Simulation summary

TiZrO4 (space group P2_1/m), (010) surface plane, 7.2 Å thick film; PBEsol; surface energy: 0.75 J/m²